According to r²SCAN+SOC, a (0 1 0) slab of monoclinic Ti3Hf2Ge4 (No. 14) (slab thickness = 6.8 Å) (remark: doubtful: it includes the strain energy of another functional's geometry) has a γ_surf of 2.19 J/m^2.
At the MS0 level, a neutral B_i center in rhombohedral Zr3N (No. 167) (32-atom supercell) shows a N(E) within ~0.4 eV of E_F of 0.709 states/eV per atom.
According to DFT-r2SCAN, tetragonal Ag5Pt (No. 123) has a N(E) within ~0.4 eV of E_F of 0.347 states/eV per atom.
According to DFT-r2SCAN, the (11-20) surface of La3GeS2 (P-3m1) (4.2 Å film) has an electron work function of 2.46 eV.
According to PET-OMat-S (machine-learned potential), a Te_S center (6-fold site) in hexagonal Nb3S4 (No. 176) (substitution level 1/16) has a substitution energy E_sub of 2.23 eV.
According to DFT-HSE06, Cs3Rb2AuBiSb (R3m) has an E_f of -0.49 eV per atom.
According to DFT-r2SCAN, a neutral V_Ge center (site 6 of 6) in monoclinic ordered Sn0.125Ge0.75Si0.125 (No. 8) (32-atom host supercell, chemical potentials taken from the elemental phases) has a defect formation energy of 2.45 eV.
According to MACE-MPA-0+D3(BJ) (machine-learned potential), a neutral V_P center (site 3 of 4) in rhombohedral Al2InP3 (No. 146) (48-atom host supercell, chemical potentials taken from the elemental phases) has a defect formation energy of 2.96 eV.
According to DFT-r2SCAN, tetragonal Al2Ga3ScN6 (No. 115) has a theoretical largest gap near E_F of 2.845 eV and a theoretical occupied-unoccupied gap of 2.845 eV.
According to DFT-PBEsol, a Ni_Co center (6-fold site) in hexagonal AlCo4Y (No. 187) (substitution level 1/24) has a N(E) within ~0.4 eV of E_F of 1.119 states/eV per atom, a spin polarization near E_F of -50.90 %, a total magnetic moment per cell of 23.92 Bohr magnetons and a largest atomic spin magnetic moment of 1.369 Bohr magnetons.
At the AM05 level, a neutral N_i center in tetragonal Au6Si (No. 123) (28-atom cell, Si-rich growth conditions) (remark: doubtful: it includes the strain energy of another functional's geometry) shows a defect formation energy of 1.92 eV.
According to DFT-PBEsol, a neutral V_Yb center in cubic Yb4As3 (28-atom cell, As-rich growth conditions) has a defect formation energy of 1.88 eV.
At the DFT-r2SCAN level, monoclinic NbYO4 (No. 13) shows a conduction-band effective mass of 1.99 m_e.
At the TASK level, a (1 0 1) slab of tetragonal Nb2TaO6 (No. 136) (slab thickness = 8.6 Å) shows a N(E) within ~0.2 eV of E_F of 0.346 states/eV per atom.
According to optB88-vdW, a slab model of the (10-10) surface of Al6PdLa2 (≈10-Å-thick layer with the outermost Al substituted by In, indices in the ordered crystal's lattice basis) has an electron work function of 3.05 eV.
According to DFT-r2SCAN, tetragonal ordered Hf0.5Ti0.25Zr0.25O2 (No. 82) has a theoretical largest gap near E_F of 3.894 eV and a theoretical occupied-unoccupied gap of 3.894 eV.
At the DFT-HSE06 level, the (110) surface of RuAl8 (I4/mmm) (11.9 Å film) shows a theoretical band gap of 0.00 eV.
At the DFT-HSE06 level, hexagonal AlCo3Zr2 (No. 194) (remark: doubtful: it includes the strain energy of another functional's geometry) shows an E_f of -0.11 eV per atom.
At the MS-PBEl level, a slab model of the (001) surface of CoTi2 (t_film ≈ 10 Å, surface ∥ parent {100}_cubic) shows a N(E) within ~0.2 eV of E_F of 1.204 states/eV per atom, a spin polarization near E_F of 58.94 % and a largest atomic spin magnetic moment of 1.002 Bohr magnetons.
According to PBEsol+D3, the (100) surface of Zn4STe3 (I-42m) (11.8 Å film) (remark: doubtful: it includes the strain energy of another functional's geometry) has a γ_surf of 0.88 J/m^2.
At the PBEsol+SOC level, a Cd_Tl center in tetragonal TaTl2KSe4 (No. 121) (Cd doping level: 25%) (remark: doubtful) shows a total magnetic moment per cell of 0.264 Bohr magnetons, a largest atomic spin magnetic moment of 0.065 Bohr magnetons and a highest atom-resolved orbital moment m_L in absolute value of 0.006 Bohr magnetons.
At the DFT-r2SCAN level, a (0 0 1) slab of monoclinic RhAsP (No. 14) (slab thickness = 11.0 Å) shows an electron work function of 4.98 eV.
According to rev-vdW-DF2, monoclinic ordered MoSe0.75Te1.25 (No. 6) has an E_f of -0.39 eV per atom.
According to DFT-r2SCAN, a (1 1 0) slab of monoclinic MoCsO3 (No. 11) (slab thickness = 8.0 Å) has a CBM depth below vacuum of 2.14 eV.
At the MS1 level, the (110) surface of Hf2MoPd (P4/mmm) (4.7 Å film) (remark: doubtful: it includes the strain energy of another functional's geometry) shows a γ_surf of 2.06 J/m^2.
At the PET-OMat-S+D3(BJ) (machine-learned potential) level, a neutral S_Se center (site 5 of 7) in trigonal ordered InSe0.875S0.125 (No. 156) (48-atom host supercell, chemical potentials taken from the elemental phases) shows a defect formation energy of -0.21 eV.
According to DFT-r2SCAN, hexagonal Mo3VN4 (No. 187) has a theoretical density of 8.419 g/cm3, an average distance from each atom to its closest neighbor of 2.140 angstrom, a cell parameter a of 5.676 angstrom, a cell length c of 2.791 angstrom, an avg. distance from Mo to its 6 NNs of 2.164 angstrom and an avg. distance from V to its 6 NNs of 2.117 angstrom.
At the DFT-HSE06 level, orthorhombic InBi3Se6 (No. 36) shows an E_f of -0.38 eV per atom.
At the vdW-DF2 level, the (010) surface of SnZnO2 (Pm) (11.9 Å film) shows an E_vac − E_VBM of 4.76 eV.
At the BEEF-vdW level, orthorhombic Ni2LaSbN (No. 63) shows an atomic volume of 16.8 Å³/atom.
At the DFT-HSE06 level, orthorhombic GaCu2AgS4 (No. 31) shows a N(E) within ~0.4 eV of E_F of 0.478 states/eV per atom.
According to PET-OMat-S (machine-learned potential), a neutral Ti_Nb center in tetragonal NbTi4N4 (No. 87) (36-atom host supercell, chemical potentials taken from the elemental phases) has a defect formation energy of -0.89 eV.